- CH3C(CH)C(CH2)CH3 adsorbed on Ru(0001): RPBE//rev-vdW-DF2 (remark: the same calculation in rev-vdW-DF2 missed its lab check) formation energy with CH4(g) and H2(g) as reference states 5.91 eV